Calculated properties

## tetragonal Al5Ni2Zr in I4/mmm, No. 139
hybrid DFT (HSE06) results
remark: not checked against measurements
Fermi surface area summed over both spins: 18.4 Å⁻²
mean Fermi velocity: 7.49 ×10⁵ m/s
density of states at the Fermi level: 0.237 states/(eV atom)

## bare W(110) vs. a-SiO2 (4.1 OH/nm²), initial uptake of HfI4 after the inhibitor 3-hexyne (100 Pa; a layer with a one-molecule gap in each cell wherever it stays), precursor partial pressure 10 Pa
transition-state theory on rev-vdW-DF2//r²SCAN+rVV10 (no better than guessing on published processes) results
remark: this method missed its lab check on sticking probabilities; first steps on ideal surfaces, not a film's selectivity; one patch of a glass that a learned potential made; the limits are for a further step that takes 1 s or no time; the reference surface relaxed to a lower form; the slab has a lower form; this approach missed its lab check on selectivity; uptake on W(110) may be too high
lower limit of log10 of the uptake rate on W(110) over that on SiO2 (350 °C): -1.3
upper limit of log10 of the uptake rate on W(110) over that on SiO2 (350 °C): 0.2

## Mo substituting for Si at the coincidence interface of tetragonal MoSi2(110) with N-terminated TiN(111), substituting for Si 1.2 Å from the interface plane, one antisite atom per 0.71 nm², matched at 4:9 surface cells, rotated by 0.1°, TiN strained by 0.9% and 0.6%
DFT (r2SCAN) results
remark: not checked against measurements; an idealized interface, with no sites tried inside the TiN
segregation energy from a substitutional site in bulk MoSi2 (negative if bound): -2.75 eV

## V_O near the orthorhombic Hf0.5Zr0.5O2(100)/amorphous SiO2 interface, distance from interface 1 into o-Hf0.5Zr0.5O2: 1.8 Å, site bonded to 2 hafnium and 1 zirconium atoms
hybrid DFT (HSE06) results
remark: one site in one model; a metastable level; this method missed its lab check
vertical level above valence band of orthorhombic Hf0.5Zr0.5O2 (charge 0 to -1): 5.83 eV
relaxation energy after the vertical transition (charge 0 to -1): 0.58 eV
vertical level above valence band of orthorhombic Hf0.5Zr0.5O2 (charge -1 to 0): 4.27 eV
relaxation energy after the vertical transition (charge -1 to 0): 0.98 eV
mass-weighted displacement ΔQ between the charge states (0/-1): 2.7 amu^½ Å

## TaH(CH3)3Cl_ads → Ta(CH3)3Cl_ads + H_ads on aluminum-terminated Al3Ta(110)
optB88-vdW//rev-vdW-DF2 results
remark: this method puts whole depositions too far uphill
reaction energy (each species adsorbed separately): 0.21 eV

## normal spinel magnesium aluminate, point defect Cu_i
G₀W₀@r²SCAN + r²SCAN relaxation energies results
remark: a lower state may be missing; less sure for a partly filled d or f shell; the host's gap may be too narrow; not converged with the cell's size; not checked against measurements
transition level above valence band (+2/+1): 3.27 eV

## SiO2 on Si(001) (model 3), O atom (bonded to 2 Si at 1.62 Å with an angle of 152°; 2.0 Å from the defect's centre; 0.1 Å into the amorphous SiO2 from the interface) at a Si dangling bond (backed by two Si and one O) with added F (charge 0; 0.2 Å into the Si from the interface) in a stack
HSE06 ΔSCF results
remark: atoms' shifts narrowly missed their lab check; one small model of the interface
core-level O 1s binding-energy shift (relative to the same atom without the defect): 0.21 eV

## silicon, point defect Re_Si, overall spin moment 2 μB when the defect charge is +1, 1 μB when it is 0
DD-r²SCAN results
mass-weighted displacement ΔQ between the charge states (+1/0): 0.60 amu^½ Å
largest displacement of an atom between the charge states (+1/0): 0.04 Å

## InGaZnO4 (amorphous, quench rate = 270 K/ps), Ga atom (neighbours O at 1.83, 1.87, 1.89 and 1.90 Å; nearest metal Zn at 2.94 Å; 4.63 Å from the defect) at an O vacancy (charge +1; the missing O was bonded to 1 In, 1 Ga and 2 Zn; nearest metals Ga at 1.8 Å, In at 2.1 Å, Zn at 2.3 Å, Zn at 2.5 Å and In at 3.6 Å)
DFT (r2SCAN) results
remark: not checked against measurements; a learned potential made the glass; this method's Ga and In couplings were 30 to 70% too small in two measured radicals; the isotropic part lacks core polarization; this form is never the stable one in HSE06
isotropic ⁶⁹Ga hyperfine coupling: 66.7 MHz
principal ⁶⁹Ga hyperfine value (smallest in size): 63.1 MHz
principal ⁶⁹Ga hyperfine value (middle in size): 63.4 MHz
principal ⁶⁹Ga hyperfine value (largest in size): 73.7 MHz

## monoclinic Al3N4Y in Cm, No. 8, point defect Mg_Al, ordered compound, not a random alloy, Wyckoff site 2a, 4 × N at d_avg = 1.95 Å
hybrid DFT (HSE06) results
remark: a further charge may be stable; not checked against measurements
highest stable charge: 1 e
lowest stable charge: -1 e

## baddeleyite-type hafnia, point defect Vac_Hf, charge -4, atom: O with 2 Hf at 1.93 to 1.99 Å, 2.1 Å from the defect
PBEsol ΔSCF on r²SCAN geometries results
remark: such values missed their lab check
core-level O 1s binding-energy shift (relative to the same site in the perfect crystal): -1.74 eV
core-level O 1s binding-energy shift (relative to the mean over O's sites in the perfect crystal): -1.98 eV

## bare NiSi(010), in the setting Pnma, whose b is the shortest axis, surface Ni atom (bonded to 5 Si, and to In of the adsorbate; 0.1 Å below the adsorbate-free surface's top heavy atom) beside intact adsorbed InMe3, coverage 0.89 per nm²
r²SCAN+rVV10 results
remark: the thin slab distorts; the surface is metastable, as it has a lower form; partly dissociated, with a bond stretched by over 18%; at best metastable, as a reacted form is lower
shortest bond length Ni-Si: 2.27 Å
longest bond length Ni-Si: 2.61 Å
bond length Ni-In (to the adsorbate): 2.67 Å

## monoclinic gallium(III) oxide, point defect Ti_Ga, Ga_oct site, charge state +1, n_def = 1 × 10²⁰ cm⁻³, scattering by free carriers not included, isotropic average
r²SCAN + T-matrix and Boltzmann transport results
remark: this method missed its lab check on dopants that give free carriers; the defect's scattering is probably a little low; the change in the bonds probably reaches beyond the atoms calculated
lattice thermal conductivity at 200 K: 29.6 W/(m K)
lattice thermal conductivity at 400 K: 13.0 W/(m K)
lattice thermal conductivity at 600 K: 8.41 W/(m K)

## Hf-substitutional Cu in freestanding ML 1T-HfS2
r²SCAN+rVV10 results
remark: such values missed their lab check
transition level above valence band (+1/0): 0.08 eV
transition level below conduction band (+1/0): 1.55 eV
transition level relative to the vacuum level (+1/0): -6.63 eV
transition level above valence band (0/-1): 0.31 eV
transition level below conduction band (0/-1): 1.31 eV
transition level relative to the vacuum level (0/-1): -6.40 eV

## gas-phase dissociation ZnMePh⁺ → ZnMe + Ph⁺
ωB97M-V//ωB97X-D3(BJ) results
remark: not checked against measurements
dissociation energy at 0 K: 3.05 eV

## rutile cell of 8 TiO2 formula units with 1 Ti replaced with Al and 1 H inserted interstitially, most stable configuration considered, (110) epilayer with 0% biaxial strain, P1 symmetry, undistorted rutile axes ordered so that a ≤ b
PBEsol on r²SCAN+rVV10 geometries results
remark: not checked against measurements
mean Born effective charge of O along a: -2.77 e
mean Born effective charge of O along b: -2.84 e
mean Born effective charge of O along c: -3.30 e
mean Born effective charge of H along a: 0.76 e
mean Born effective charge of H along b: 0.59 e
mean Born effective charge of H along c: 0.46 e

## incoming O atom adsorbed on Ru(0001) with 11.8 O per nm² already on the surface, 1.02 nm² of surface per periodic cell
rev-vdW-DF2 results
net Bader charge on the adsorbate: -0.74 e
work function change on adsorption: 0.13 eV
highest harmonic wavenumber of the adsorbate: 590 cm-1

## reaction CH3C* → CH3* + C* on N-terminated ε-TaN(10-11)
harmonic transition-state theory on r²SCAN+rVV10//rev-vdW-DF2 results
remark: the same calculation in rev-vdW-DF2 missed its lab check on barriers
log10 of the forward rate constant in s⁻¹ (200 °C): -6.0
log10 of the forward rate constant in s⁻¹ (300 °C): -2.7
log10 of the forward rate constant in s⁻¹ (400 °C): -0.3
log10 of the backward rate constant in s⁻¹ (300 °C, per site at unit coverages): 1.6

## 5-layer stack of WS2 in AbA BcB AbA BaB CbC stacking, atomic planes listed from the bottom, A/B/C for anions and a/b/c for cations
DFT (LDA) results
remark: not checked against measurements; the LDA lacks long-range dispersion
interlayer binding energy (per interface): 12.24 meV/Å²

## bixbyite yttria, point defect Ag_Y, Wyckoff 8a site with 6 O neighbours, mean distance 2.28 Å, chemical potentials set to the elemental phases
hybrid DFT (HSE06) results
remark: a hybrid suits this metal reservoir poorly; not checked against measurements
formation energy with Fermi level at valence band top (charge -2): 15.10 eV

## AlN(0001) with a 3:4 ratio of adsorbed F to top-layer Al, surface F atom (bonded to H and Al; donating an H bond to Cl; level with the adsorbate-free surface's top heavy atom) beside reacted HCl (split into Cl (on Al) and H (on F)), adsorbed at an areal density of 1.00/nm²
r²SCAN ΔSCF on r²SCAN+rVV10 geometries results
remark: its lab check passed, but had no case like this; the slab has an unscreened polarization field; the slab's own field lowers the top's lines by roughly 0.55 eV against the substrate's; other products may be lower
core-level F 1s binding energy (from the vacuum level of the adsorbate-free surface, calibrated to one measured line): 693.47 eV

## single F-for-O substitution in an amorphous oxide with cation composition In:Ga:Zn = 3:1:1, n-type limit (EF at the CBM), ½F2 and ½O2 reservoirs, O site with pre-defect bonds to In of 2.12, 2.24, 2.34 and 2.37 Å
HISS results
remark: a learned potential made the glass; not checked against measurements; one site in one model; the ion has left its site, so it's more like an interstitial near a neutral vacancy
formation energy (charge -1): 0.70 eV

## aqueous Ge–Ge bond scission in the Ge model cluster Ge(GeH3)(OH)2–GeH3 by H3PO4, associative attack at 1 molar etchant, with 3 more water molecules included explicitly
B3LYP-D4/C-PCM results
remark: this method missed its lab check; ωB97M-V's barriers for Ge and SiGe are far above those from measured etch rates
Gibbs energy rise at 25 °C (between the two points that set ωB97M-V's barrier): 143.9 kJ/mol

## gas-phase dissociation InMeCl⁺ → InMe + Cl⁺
ωB97M-V//ωB97X-D3(BJ) results
remark: not checked against measurements
dissociation energy at 0 K: 8.84 eV

## a-InZnO (In:Zn = 1:3), O atom (bonded to 1 In and 3 Zn; 3.90 Å from the defect) at interstitial H (charge +1; as a hydroxyl; nearest metals Zn at 2.4 Å, Zn at 2.5 Å, Zn at 2.6 Å, In at 2.7 Å and Zn at 2.8 Å)
DFT (r2SCAN) results
remark: such values missed their lab check; a learned potential made the glass; includes a lasting rearrangement of the glass
quadrupole coupling C_Q of ¹⁷O: 1.87 MHz
field-gradient asymmetry η: 0.60

## polar orthorhombic HfO2 with Ce substituting for 6.25% of the cations, (001) film, biaxial strain ε = 0%, one quasi-random cation arrangement in a Hf30Ce2O64 cell
r²SCAN+rVV10 results
effective coordination number of Ce: 6.7
mean bond length of Ce: 2.261 Å
effective coordination number of Hf: 6.8
mean bond length of Hf: 2.134 Å
effective coordination number of O: 3.4
mean bond length of O: 2.138 Å

## non-crystalline In–Ga–Zn oxide with [In]:[Ga]:[Zn] = 10:1:1, O atom (bonded to 3 In; 3.55 Å from the defect) at interstitial H (charge -1; as H on metal; nearest metals In at 2.0 Å, In at 2.0 Å, In at 2.5 Å, In at 3.0 Å and Zn at 3.1 Å)
LAK on r²SCAN geometries results
remark: such values missed their lab check; a learned potential made the glass; usually not the lowest form at this charge
quadrupole coupling C_Q of ¹⁷O: 3.76 MHz

## β-silicon nitride, O_i-Al_Si complex, charge 0, spin 1/2, about C1 symmetry, nucleus: Si with 4 N at 1.72 to 1.74 Å, 3.07 Å from the atom with the most spin
r²SCAN on HSE06 geometries results
remark: the isotropic part lacks core polarization
isotropic ²⁹Si hyperfine coupling a: 13.0 MHz
axial ²⁹Si hyperfine coupling b (A∥ = a + 2b): -0.28 MHz

## gas-phase reaction Co(EtCp)2 + NH3 → Co(EtCp)(NH2) + EtCpH
transition-state theory on ωB97M-V//PBE0-D3(BJ) results
remark: not checked against measurements; a ground state's spin is unsure; the products need a change of spin; the barrier from the reactants' complex may be much higher
log10 of the rate per molecule in s⁻¹ under 100 Pa of the co-reactant (200 °C): -13.3
log10 of the rate per molecule in s⁻¹ under 100 Pa of the co-reactant (300 °C): -10.6
log10 of the rate per molecule in s⁻¹ under 100 Pa of the co-reactant (400 °C): -8.7

## gaseous SiMe2(iPr), name: isopropyldimethylsilicon
ωB97M-V//ωB97X-D3(BJ) results
Si 3p share of the extra electron's orbital in the relaxed anion: 60 %
Si 3s share of the extra electron's orbital in the relaxed anion: 18 %
H 1s share of the extra electron's orbital in the relaxed anion: 9 %
C 2p share of the extra electron's orbital in the relaxed anion: 7 %
root-mean-square radius of the extra electron's orbital in the relaxed anion: 2.0 Å

## amorphous indium gallium zinc oxide (In:Ga:Zn = 1:1:4 in atomic ratio) with interstitial hydrogen, 0 charge state, H–Zn bond lengths 1.72 Å and 1.76 Å, shortest H···O distance 2.41 Å
DFT (r2SCAN) results
remark: a learned potential made the glass
Bader charge of H: -0.22 e

## a-InGaO (In:Ga = 3:1), O atom (bonded to 2 In and 1 Ga at 1.87 to 2.17 Å), non-defective cell, melt-quench realization 3
HSE06 on r²SCAN geometries results
remark: such values missed their lab check; a learned potential made the glass
quadrupole coupling C_Q of ¹⁷O: 5.75 MHz